DFT results

zinc-blende CdSe (space group F-43m), Cu substituting for Cd, 1 in 16
functional: DFT (PBEsol)
remark: doubtful
calculated widest band gap in the vicinity of the Fermi level: 0.326 eV
expt.: undoped CdSe (sphalerite, F-43m): band gap = 1.7 eV (300 K, direct)

antifluorite Mg$_{2}$Si, neutral lithium in an interstitial position (Li$_\text{i}$), Si-rich case, periodic cell with 24 atoms
functional: BLYP
E$_{form}$: 0.31 eV

NbAs2 (space group C2/m), (100) surface, 12.1 Å film
functional: DFT (PBEsol)
DOS within ~0.2 eV of E$_{F}$: 0.456 states/eV per atom

Zr$_{3}$Cu$_{4}$Pb$_{2}$ (space group P-62m)
functional: DFT (PBEsol)
atomic volume: 17.9 A^3/atom

VNbO$_{4}$(100) slab (space group I-4m2), 5.8 Å thick layer
functional: DFT (r2SCAN)
remark: doubtful
DOS within ~0.2 eV of E$_{F}$: 0.150 states/eV per atom
DOS spin polarization near E$_{F}$: 39.19 %

AgAl(11-20) slab (space group P-6m2), 10.2 Å thick layer
functional: MS2
remark: doubtful: it includes the strain energy of another functional's geometry
surface energy σ: 1.13 J/m^2

hcp Pb(0001) slab (space group P6$_{3}$/mmc), 11.7 Å thick layer
functional: DFT (PBEsol)
surface energy σ: 0.32 J/m^2
expt.: Pb (Fm-3m): mean surface energy = 0.62 J/m² (high temperature, printed temperature unit doubtful)

GaAlS$_{3}$(010) slab (space group Cc), 9.6 Å thick layer
functional: HSE06@PBE
ionization energy: 7.10 eV

ordered In$_{0.6}$Ga$_{0.4}$P$_{0.4}$As$_{0.6}$ (space group R3m)
functional: MACE-MPA-0+D3(BJ) (machine-learned potential)
bulk modulus: 64 GPa

LaYAl$_{2}$O$_{6}$ (space group Imm2), neutral aluminum antisite on the yttrium site (AlY), 40-atom cell, chemical potentials of the pure elements
functional: DFT (PBEsol)
E$_{form}$: 4.03 eV

Ga2O3 (space group Ia-3), F substituting for O, 1 in 24
functional: SevenNet-l3i5 (machine-learned potential)
substitutional energy: 0.24 eV

In2GaB3Al2P8 (space group Pm)
functional: PBEsol0
calculated band gap: 1.78 eV